First-principles data

| Crystal | Symmetry | System | Theory | Result |
|---|---|---|---|---|
| Mg2NiN2 | #12 | +3% biaxial strain in the (001) plane | PET-MAD-S 1.6 (machine-learned potential) | energy relative to the unstrained cell 15.68 meV/atom; mean in-plane stress, positive in tension 6.724 GPa |
| Ti2Ag | I4/mmm | -1.5% uniaxial strain along [001], other dimensions held | EAM (force field) | energy relative to the unstrained cell 1.547 meV/atom; uniaxial stress, positive in tension -1.878 GPa |
| LiIrTe2 | P-3m1 | +6.75% shear strain between [11-20] and [1-100] | B1WC | energy relative to the unstrained cell 17.22 meV/atom; shear stress 3.844 GPa |
| ZnCdAt4 | P2221 | +5.4% shear strain between [010] and [001] | r2SCAN meta-GGA | energy relative to the unstrained cell 3.598 meV/atom; shear stress 0.484 GPa |
| V2MoCr | Fm-3m | +1.5% uniaxial strain along [110] | MACE-MPA-0 (machine-learned potential) | energy relative to the unstrained cell 1.368 meV/atom; uniaxial stress, positive in tension 2.203 GPa |
| β-Sn | I41/amd | +1.6% biaxial strain in the (100) plane | MACE-MPA-0 (machine-learned potential) | energy relative to the unstrained cell 2.578 meV/atom; mean in-plane stress, positive in tension 0.819 GPa |
| CdZnSeTe | #156 | -1.5% biaxial strain in the (0001) plane | DFT (PBEsol) | energy relative to the unstrained cell 3.515 meV/atom; mean in-plane stress, positive in tension -1.362 GPa |
| InAl4PAs4 | R3m | -0.75% uniaxial strain along [0001] | DFT (PBEsol) | energy relative to the unstrained cell 0.497 meV/atom; uniaxial stress, positive in tension -0.909 GPa |